{"compound": "S2Sc2Te", "space_group": "Immm", "system": "(100) in-plane biaxial strain of +1.5%", "method": "PBEsol", "remark": "doubtful", "static dielectric constant ε0": 22.5}
{"compound": "Ba4TeSe3", "space_group": "R-3m", "method": "r2SCAN+D4", "static dielectric constant ε0": 12.1}
{"compound": "AgBr3ILi3", "space_group": "Cm", "method": "r2SCAN", "static dielectric constant ε0": 5.2}
{"compound": "BaCu2O2", "space_group": "I41/amd", "system": "[001]–[100] shear strain: +2.25%", "method": "r2SCAN+D3(BJ)", "static dielectric constant ε0": 14.4}
{"compound": "Br4HgLi2", "space_group": "I-42m", "system": "pressure: 0.5 GPa", "method": "PBEsol", "static dielectric constant ε0": 6.7}
{"compound": "KGaTe2", "space_group": "I4/mcm", "method": "PBEsol", "remark": "doubtful", "static dielectric constant ε0": 11.9}
{"compound": "BeCdGe2P4", "space_group": "I-4", "method": "PBEsol", "remark": "doubtful", "static dielectric constant ε0": 13.7}
{"compound": "Li2NaO6Ta3", "space_group": "Cm", "method": "PBEsol", "static dielectric constant ε0": 14.0}
{"compound": "YGa4AlN6", "space_group": "P3m1", "method": "r2SCAN+D3(BJ)", "static dielectric constant ε0": 11.1}
{"compound": "lanthanum diselenide", "space_group": "Immm", "system": "under biaxial strain of +2.25% in the (010) plane, other dimensions fixed", "method": "PBEsol", "remark": "doubtful", "static dielectric constant ε0": 17.4}
{"compound": "Au3TaTe4", "space_group": "P-43m", "method": "PBEsol", "static dielectric constant ε0": 11.8}
{"compound": "Br6In2NaY", "space_group": "R3", "system": "[0001]–[11-20] shear strain: +5.4%", "method": "PBEsol", "static dielectric constant ε0": 12.5}
{"compound": "Al5As2P3", "space_group": "I-4m2", "method": "PBEsol", "static dielectric constant ε0": 10.9}
{"compound": "NaPPtS4", "space_group": "I4/mcm", "system": "pressure: 1.5 GPa", "method": "PBEsol", "static dielectric constant ε0": 8.2}
{"compound": "AgScSe2", "space_group": "R3m", "system": "-1.5% uniaxial strain parallel to [0001]", "method": "r2SCAN", "static dielectric constant ε0": 16.7}
{"compound": "Ba2SrPbTeS3", "space_group": "Pm", "method": "PBEsol", "static dielectric constant ε0": 19.1}
{"compound": "Ga2S2Te", "space_group": "I41md", "system": "+3% uniaxial strain parallel to [100]", "method": "r2SCAN", "static dielectric constant ε0": 8.4}
{"compound": "2H-silicon carbide", "system": "(11-20) in-plane biaxial strain of +2.4%", "method": "r2SCAN", "static dielectric constant ε0": 10.2, "experimental value": "unstrained SiC (4H, P63mc): static permittivity 10.1"}
{"compound": "Rb2CaZnF6", "space_group": "Fm-3m", "method": "PBEsol", "static dielectric constant ε0": 9.1}
{"compound": "shcherbinaite (vanadia)", "system": "[010]–[100] shear strain: +1.5%", "method": "PBEsol", "static dielectric constant ε0": 17.3, "experimental value": "unstrained V2O5 (Pmmn): static permittivity 13.84"}
{"compound": "barium peroxide", "space_group": "Cmcm", "system": "-3.6% axial strain along [010] at fixed cross-section", "method": "PBEsol", "static dielectric constant ε0": 8.3, "experimental value": "unstrained BaO2 (I4/mmm): static permittivity 10.7 (298 K, at 2 MHz)"}
{"compound": "BaIn2Se4", "space_group": "I422", "method": "PBEsol", "static dielectric constant ε0": 11.7}
{"compound": "Ag2SnF6", "space_group": "P-31m", "system": "on the lattice of Na2SnF6", "method": "r2SCAN", "static dielectric constant ε0": 8.0}
{"compound": "AgZn3InTe5", "space_group": "P1", "method": "PBEsol", "remark": "doubtful", "static dielectric constant ε0": 12.1}
{"compound": "B2CaO6Si", "space_group": "R-3", "system": "(11-20) in-plane biaxial strain of +2%", "method": "r2SCAN", "static dielectric constant ε0": 9.0}
{"compound": "AgAlMg2Te4", "space_group": "I-42m", "system": "pressure: 1.5 GPa", "method": "r2SCAN", "static dielectric constant ε0": 8.0}
{"compound": "B2BrClO6Sr4", "space_group": "P3m1", "system": "lattice fixed to that of Ba4B2O6BrCl", "method": "PBEsol", "static dielectric constant ε0": 15.3}
{"compound": "O16Sc7Sr4Y", "space_group": "Pm", "method": "r2SCAN", "static dielectric constant ε0": 18.9}
{"compound": "LaCoPoO6", "space_group": "P312", "method": "r2SCAN", "static dielectric constant ε0": 15.5}
{"compound": "MgNOSc", "space_group": "Pmma", "method": "PBEsol", "static dielectric constant ε0": 15.1}
{"compound": "Be2BrCl5Cs2", "space_group": "Cm", "method": "PBEsol", "static dielectric constant ε0": 6.0}
{"compound": "Na2CuGaF6", "space_group": "C2/m", "system": "on the lattice of Ag2CuGaF6", "method": "r2SCAN+D4", "static dielectric constant ε0": 6.1}